First-principles data

r2SCAN predicts that orthorhombic Pt3Sb2 (space group Ibam) has a permittivity at 633 nm (ε1) of -4.6 and a permittivity at 633 nm (ε2) of 21. r2SCAN predicts that rhombohedral AgPtMgSr (space group R3m) has a mean Bader basin volume (Sr) of 20.7 Å³, a mean Bader basin volume (Mg) of 7.7 Å³, a mean Bader basin volume (Pt) of 37.7 Å³ and a mean Bader basin volume (Ag) of 30.4 Å³.